Computed values

Crystal; Case; Theory; Remark; Lattice constant a [Å]; Lattice constant b [Å]; Lattice constant c [Å]; Volume per formula unit [Å³]; Largest deviation of a cell angle from 90° [degrees]
rutile-type TiO2 with 2 substitutional Al on the Ti sublattice and 1 vacancy on the O sublattice per 16-formula-unit cell; lowest arrangement found, (110) film at -2% biaxial strain, space group Fmm2, the ideal rutile cell's axes a ≤ b; LDA; "not checked against measurements; the rutile cell can't hold a distortion that may lower it; for one orientation of the dopants"; 4.525; 4.525; 2.854; 29.18; 3.0